Computed values

Formula, Functional, r(Si–I) for the bond formed in the first product [angstrom], Mayer bond order between the newly bonded Si and I atoms in the first product, Hirshfeld charge of Si in the first product [e], H-C bond length in the second product (bond formed by the reaction) [angstrom], MBO of the newly formed H–C bond in product 2
gas-phase conversion of SiClI(CH₃)₂ to SiClI₂CH₃ via protonolysis by HI with release of CH₄, ωB97X-D3(BJ), 2.41, 1.19, 0.27, 1.10, 1.00